Calculations on Ba3AuIn3 in C2/m with r2SCAN meta-GGA yield a D(E_F) with spin-orbit interaction of 0.64 per eV per atom.
Calculations on SrTe in P63/mmc with r2SCAN shifted to the HSE06 gap+SOC yield a n_o(589 nm) of 2.47 and an index of refraction along c at a wavelength of 589 nm of 2.50. Measurements on SrTe (Fm-3m) find a refractive index of 2.408 (at 589 nm).